{"compound": "GaN", "system": "nearest-neighbor Si_Ga–N_i pair, charge +1, Cs symmetry, local vibrational mode: the 2nd highest of 11, shared by the defect's N and Si", "method": "r2SCAN", "Δω_harm (¹⁴N → ¹⁵N at the defect N) [1/cm]": -18.4, "isotopic shift Δν in the harmonic approximation (³⁰Si relative to ²⁸Si at the Si atom of the defect) [1/cm]": -7.4, "Δω_harm (¹⁴N → ¹⁵N, one N at 1.35 Å from the defect N) [1/cm]": -2.4}